First-principles data

[strained cells' levels (r²SCAN, without spin-orbit coupling)] TiBa4O6 (R-3c, no. 167): hole deformation potential Ξ_h = 1.9 eV
[strained cells' levels (r²SCAN, without spin-orbit coupling)] MgCdZn2Te4 (I-4), temperature: 900, bands: hse06, carriers: holes, doping: 19: hole deformation potential Ξ_h = 1.2 eV
[strained cells' levels (r²SCAN, without spin-orbit coupling)] SnHfTe4 (Cmc21, no. 36): hole deformation potential Ξ_h = 1.1 eV
[strained cells' levels (r²SCAN, without spin-orbit coupling)] Zn2TeS (I-42d, no. 122), temperature: 600, bands: hse06, carriers: holes, doping: 19: hole deformation potential Ξ_h = 1.8 eV
[strained cells' levels (r²SCAN, without spin-orbit coupling)] IrTe6Cl3 (R-3c, no. 167): hole deformation potential Ξ_h = 3.2 eV
[strained cells' levels (r²SCAN, without spin-orbit coupling)] Ga2Ag2Se3S (C2, no. 5): hole deformation potential Ξ_h = 2.1 eV
[strained cells' levels (r²SCAN, without spin-orbit coupling)] Zn5TeSe4 (I-4m2): hole deformation potential Ξ_h = 2.8 eV
[strained cells' levels (r²SCAN, without spin-orbit coupling)] zirconium diselenide (P-3m1, no. 164): hole deformation potential Ξ_h = 2.9 eV